Calculated properties

r²SCAN ΔSCF gives an N atom (bonded to 6 Ti at 2.13 to 2.16 Å; 3.0 Å from the defect's centre; 3.5 Å into the electrode from the electrode's outer plane that the polarization points towards) at an N vacancy (3.5 Å into the electrode from the electrode's outer plane that the polarization points towards) in a stack of o-phase Hf0.5Zr0.5O2 MIM stack with TiN(111) as both electrodes (remark: atoms' shifts narrowly missed their lab check; one small model of the interface; the stack's own moments are left out) a core-level N 1s binding-energy shift (relative to the same atom without the defect) of 0.07 eV.

PBEsol ΔSCF on r²SCAN+rVV10 geometries predicts that an N atom (in C16H42N4Zr; bonded to H, 2 C and Zr) of reacted Zr(NEt2)4 (turned into C16H42N4Zr (with H2 from the slab, on O)) on α-cristobalite SiO2(101) slab with single (Q3) silanols at a coverage of 4.9 nm⁻² (surface coverage 0.61 nm⁻²) (remark: not checked against measurements; other products may be lower) has a core-level N 1s binding-energy shift (relative to N bonded to 2 C and Zr in gaseous Zr(NEt2)4) of 2.99 eV.

HSE06 ΔSCF gives an N atom (bonded to 3 Si at 1.72 to 1.93 Å; 1.9 Å from the defect's centre; 1.3 Å into the amorphous Si3N4 from the interface) at a Si dangling bond (backed by three N) (charge -1; 2.3 Å into the amorphous Si3N4 from the interface) in a stack of SiO2 over Si3N4 (model #2) (remark: atoms' shifts narrowly missed their lab check; one small model of the interface) a core-level N 1s binding-energy shift (relative to the mean line inside the amorphous Si3N4 without the defect) of -1.15 eV.

r²SCAN ΔSCF on r²SCAN+rVV10 geometries gives an N atom (bonded to 2 H and C, and to Hf of the surface; donating an H bond to O) of intact adsorbed aniline on bare monoclinic HfO2(-111) (coverage 0.76 per nm²) (remark: not checked against measurements) a core-level N 1s binding-energy shift (relative to N bonded to 2 H and C in gaseous aniline) of 0.14 eV, an initial-state part of the N 1s shift (relative to N bonded to 2 H and C in gaseous aniline) of 1.52 eV and a final-state (screening) part of the N 1s shift (relative to N bonded to 2 H and C in gaseous aniline) of -1.38 eV.